DFT results

bismuth sulfide (space group C2/m, no. 12), free holes by HSE06 with spin–orbit coupling -> Seebeck coefficient at 300 K and a carrier concentration of 1e+18 cm⁻³ 501 μV K⁻¹, Seebeck coefficient at 300 K and a carrier concentration of 1e+19 cm⁻³ 304 μV K⁻¹, Seebeck coefficient at 300 K and a carrier concentration of 1e+20 cm⁻³ 127 μV K⁻¹, Seebeck coefficient at 300 K and a carrier concentration of 1e+21 cm⁻³ 39 μV K⁻¹
cubic silicon diarsenide by r2SCAN with spin–orbit coupling (remark: The undoped crystal's own electrons and holes change the coefficient by 10 μV/K or more up to 10²¹ per cm³ at 300 K, up to 10²¹ at 600 K and up to 10²¹ at 900 K, and the second set's often at heavier doping and lower temperature too. Those values hang on the overlap, and on giving electrons and holes the same relaxation time. r2SCAN can close a real gap. HSE06 gives these bands no gap) -> intrinsic carrier concentration n_i at T = 300 K 8.8e+20 cm⁻³, intrinsic carrier concentration n_i at T = 600 K 9e+20 cm⁻³, intrinsic carrier concentration n_i at T = 900 K 9.5e+20 cm⁻³